- triclinic C6H8O4 (P1), under 3 GPa: PBEsol+D3(BJ) (remark: doubtful: the cell's symmetry or starting geometry may have kept it from a lower structure) directionally averaged hole effective mass (harmonic mean) 4.007 mₑ
- trigonal HfP2O6F2 (P-3m1): rev-vdW-DF2 (remark: doubtful) directionally averaged hole effective mass (harmonic mean) 2.194 mₑ
- monoclinic MgCa4SrSe6 (C2/m): r2SCAN meta-GGA directionally averaged hole effective mass (harmonic mean) 0.435 mₑ, 50th-percentile optical transition energy 6.249 eV
- trigonal ZrSrTeO6 (P312): DFT (PBEsol) directionally averaged hole effective mass (harmonic mean) 5.495 mₑ, modulus of rigidity (Hill average) 41.95 GPa, Hill Young's modulus EH 109.2 GPa, C11 208.4 GPa, C12 108.8 GPa